DFT results

| Crystal | Space group | Case | Functional | Result |
|---|---|---|---|---|
| AgCNS | R3m | +1.5% uniaxial strain along [1-100] | DFT-PBEsol | E_strained − E_unstrained 0.194 meV per atom; tension-positive uniaxial stress 0.194 GPa |
| La₃ZnIn₂ | #123 | - | DFT (LDA) | density of states within about 0.2 eV of the Fermi energy 0.827 states/eV per atom |